Calculated properties

## silver palladium iron oxide (AgPd2FeO4) (C2/m)
CHGNet 0.3.0 (machine-learned potential) results
isotropic shear modulus μ (Hill approximation): 22.33 GPa
E_VRH: 60.62 GPa
isotropic Poisson ratio (VRH): 0.357
longitudinal wave velocity of the polycrystalline aggregate: 3.916 km s⁻¹
polycrystalline transverse sound velocity: 1.846 km s⁻¹
θ_D from elastic constants: 256.9 K

## zincblende MgS
PBE+D3(BJ) results
isotropic shear modulus μ (Hill approximation): 18.55 GPa
E_VRH: 50.49 GPa
C11: 73.17 GPa
C12: 54.20 GPa
C44: 28.99 GPa

## Heusler MnCo2Ga (Fm-3m)
PET-OMat-S (machine-learned potential) results
isotropic shear modulus μ (Hill approximation): 101.4 GPa
E_VRH: 260.0 GPa
C11: 278.6 GPa
C12: 158.4 GPa
C44: 144.1 GPa
isotropic Poisson ratio (VRH): 0.282

## NaCu3OS (R3m)
MACE-MPA-0 (machine-learned potential) results
isotropic shear modulus μ (Hill approximation): 4.89 GPa
E_VRH: 14.17 GPa
C11: 48.87 GPa
C12: 39.97 GPa
C13: 43.07 GPa
C33: 62.07 GPa